Simulation summary

We ran r2SCAN on Na15Mg4Al7Sn4O30 [P1] and found that its enthalpy of formation is -2.4 eV atom⁻¹.
When Ac2Zr2O7 [Fd-3m] (ion: Cu, by: interstitial, directions: 1) is calculated with HSE06 (on a learned potential's structures, which DFT didn't relax again where its forces were small, with any size correction from that potential's own relaxations, and in HSE06's lattice), the lowest barrier to long-range interstitial Cu migration with the HSE06 hybrid functional is 1.65 eV.
When SrCa2SiO5 [P21/c] is calculated with r2SCAN, the magnetic moment is 0.0 Bohr magnetons per atom.
We ran r2SCAN on Y15Ge32 [P321] and found that its mass per unit volume is 5.89 g/cm³, its energy relative to the most stable decomposition products is 50 meV/atom, its cohesion energy is 4.57 eV atom⁻¹ and its DOS at the Fermi level is 0.24 per eV per atom.
When Cs4Mn15S21 [C2/m] is calculated with r2SCAN, the maximum magnetic moment on an individual atom is 4.09 μ_B, the magnetisation μ0M is 0.00 T, the absolute DOS spin polarization at EF is 0.00 % and the energy by which FM order is favored over the best competing order is -19 meV per magnetic atom.
When Pb2HfO6 [P42/mnm] is calculated with r²SCAN+rVV10, the V/N is 13 Å^3/atom.
We ran optB86b-vdW on TaNbTe2S2 [P-3m1] and found that its mass per unit volume is 7.28 g/cm³, its energy relative to the most stable decomposition products is 160 meV/atom and its DOS at the Fermi level is 1.39 per eV per atom.
We ran r2SCAN on Li17MnTiTa17O36 [Cm] and found that its B0 is 176 GPa.
We ran PBEsol on Th6N5F [C2/m] and found that its V/N is 17 Å^3/atom.
We ran r²SCAN+rVV10 on KLaTe2 [I4/mcm] and found that its mass per unit volume is 5.04 g/cm³ and its cohesion energy is 4.04 eV atom⁻¹.
We ran r2SCAN on Ca7AgGe7(PF6)F42 [R3] and found that its B0 is 14 GPa.
When Hf5CuSn3 [P63/mcm] is calculated with r2SCAN, the mass per unit volume is 11.89 g/cm³, the energy relative to the most stable decomposition products is -13 meV/atom, the cohesion energy is 5.47 eV atom⁻¹ and the DOS at the Fermi level is 0.76 per eV per atom.
We ran r²SCAN+rVV10 on Sn2(OH)Cl2F3 [C2/m] and found that its enthalpy of formation is -1.9 eV atom⁻¹.
When Sr3CaZrO6 [R-3c] is calculated with HSE06, the calculated band gap is 5.3 eV.
We ran r2SCAN on the (10-1) facet of Rb3Ca2SbO6 [C2/m] and found that its surface energy is 0.5 J/m².
We ran r2SCAN on PbAl2O4 [Cmcm] and found that its magnetic moment is 0.0 Bohr magnetons per atom.